Computed values

Task: estimate the HSE06 hybrid DFT result for cubic TaFe (110) [Pm$\bar{3}$m, #221] (6.4 Å thin film) (remark: doubtful: it includes the strain energy of another functional's geometry).
Answer: surface energy 2.76 J/m2

Q: What does DFT (PBEsol) give for the (010) surface of La5NiTe2 [Pbam] (6.3 Å film)?
A: The surface energy is 0.81 J/m2.